According to r2SCAN meta-GGA, Sc4Ru2Sn5 [P2/m, No. 10] has a ρλ along the worst axis of 32.8 ×10⁻¹⁶ Ω m². At the r2SCAN meta-GGA level, TiCrB4 [P6/mmm, No. 191] shows a reflectivity at 450 nm of 49 %, a reflectivity at 550 nm of 52 %, a reflectivity at 633 nm of 54 % and a reflectivity at 650 nm of 54 %. According to r2SCAN meta-GGA, Fe2Si3 [P-3m1] has a volume-normalised absorption cross-section of a small spherical particle in water over 400–700 nm of 17 μm²/μm³ and a volume-normalised absorption cross-section of a small spherical particle in water over 700–1350 nm of 8.5 μm²/μm³. At the r2SCAN+U level, Na2CuPt2O6 [C2/m, No. 12] shows a nearest-neighbour bond length d(Cu–O) of 1.96 Å, a nearest-neighbour bond length d(Pt–O) of 2.01 Å and a nearest-neighbour bond length d(Na–O) of 2.36 Å. According to HSE06 hybrid DFT, KAmBr3 [Cmcm, No. 63] has a computed direct band gap of 2.14 eV. According to r2SCAN meta-GGA, V2IrPd [P4/mmm, No. 123] has a ρλ along the worst axis of 14.6 ×10⁻¹⁶ Ω m². At the r2SCAN meta-GGA level, Ca3Mg7Ag2 [R-3m, No. 166] shows a DOS(EF) of 0.55 per eV per atom. At the r2SCAN meta-GGA level, Sc3CrMn8 [P1, No. 1] shows a scandium 3d density of states at the Fermi energy per eV per scandium atom of 0.70, a chromium 3d density of states at the Fermi energy per eV per chromium atom of 0.47 and a manganese 3d density of states at the Fermi energy per eV per manganese atom of 0.50. At the r2SCAN meta-GGA level, Ba2Au7In [P-4m2, No. 115] shows a size of the In NMR quadrupolar coupling CQ of 132 MHz and a max. NQR freq. (In) of 22.0 MHz. According to r2SCAN+rVV10, Ba5SbP2 [I4/mcm, No. 140] has a number of electrons in occupied 5p states per Ba atom of 6.0, a mean energy of the filled barium 5p states measured from the Fermi level of -14.38 eV, a number of electrons in occupied 5s states per Sb atom of 1.8, a mean energy of the filled antimony 5s states measured from the Fermi level of -8.82 eV, a number of electrons in occupied 5p states per Sb atom of 4.9 and a mean energy of the filled antimony 5p states measured from the Fermi level of -2.01 eV. According to r2SCAN meta-GGA, TiMn2Co5 [I4/mmm, No. 139] has a magnetic moment per atom of 1.73 Bohr magnetons per atom. At the r2SCAN meta-GGA level, GdYCu2O2S2 [P4mm] shows a nearest-neighbour bond length d(Y–O) of 2.22 Å, a nearest-neighbour bond length d(Gd–O) of 2.26 Å and a nearest-neighbour bond length d(Cu–S) of 2.39 Å.